Simulation summary

Ba3Zr2S7 in I4/mmm; GGA-PBE; net magnetic moment 0.00 μB per atom
NaLiEr2Te4 in #166; r²SCAN; density 6.10 g/cm³; energy above competing phases 1 meV/atom
SmGeSb in #63; r²SCAN; formation energy -0.85 eV per atom
Lu2Co3Si5 in #15; r²SCAN; density 7.87 g/cm³; energy above competing phases -24 meV/atom; cohesive energy 5.31 eV/atom; states at Fermi level 0.30 per eV per atom
NaSbSe2 in #14; r²SCAN; formation energy -0.74 eV per atom
LaV2OF5 in #123; r2SCAN+U; net magnetic moment 0.00 μB per atom
RbNaSiF6 in #216; r²SCAN; computed least direct gap 8.22 eV
LiFe3V2O8 in #12; r2SCAN+U; net magnetic moment 0.07 μB per atom